Calculated properties

We ran PBEsol on HSE06 geometries on the Ga-As pair (Ga_As–As_Ga) in gallium monoarsenide (charge +1, spin 1/2, about Cs symmetry, nucleus: As with 4 Ga at 2.45 to 2.46 Å, 3.97 Å from the atom with the most spin, mean of 2 alike) (remark: probably depends on the cell's size; sensitive to the k-mesh; the isotropic part lacks core polarization; in a test radical the isotropic part was over 25% off the all-electron value) and found that its isotropic part of the ⁷⁵As hyperfine interaction is 5.87 MHz and its axial hyperfine interaction parameter b for ⁷⁵As (where A∥ = a + 2b) is 8.55 MHz.